Computed values

According to OFR2, L12 Fe3Pt has a net magnetic moment of 2.16 μB per atom. Experiment gives Fe3Pt (Pm-3m) a saturation moment per atom of 2.2 μB (Cu3Au (L1_2) type, ordered, extrapolated to 0 K, magnetization).

According to DFT-r2SCAN, Fe8MnNi in P3m1 has a net magnetic moment of 2.70 μB per atom.

According to MS1, CrPt9Au2 in P4/mmm has a net magnetic moment of 0.26 μB per atom.

According to DFT-HSE06, Cs2ReCl6 (cesium hexachlororhenate) in Fm-3m has a net magnetic moment of 0.33 μB per atom.

According to MN15-L, Ca2FeO3Br in P4/nmm (remark: not the ground state) has a net magnetic moment of 0.71 μB per atom.

At the HSE06+D3(BJ) level, ZrVS2Se2 in P-6m2 (using the MoVS2Se2 cell parameters) shows a net magnetic moment of 0.16 μB per atom.

According to TASK, wolframite-type nickel molybdate in P2/c (parallel magnetic moments) has a net magnetic moment of 0.33 μB per atom.

According to PBEsol+SOC, LaNiO6Br in P312 (remark: not the ground state) has a net magnetic moment of 0.22 μB per atom.

According to DFT-PBEsol, B2 MnPd ((111) plane strained biaxially by -3%) (remark: not the ground state) has a net magnetic moment of 2.16 μB per atom.

At the DFT-r2SCAN level, MgMn7S4Se4 in P3m1 (on the lattice of MgZn7S4Se4) shows a net magnetic moment of 2.19 μB per atom.

At the optPBE-vdW level, Ti3NbZn8 in P3m1 shows a net magnetic moment of 0.27 μB per atom.

At the DFT-PBEsol level, UPd2Si2 in I4/mmm shows a net magnetic moment of 0.00 μB per atom.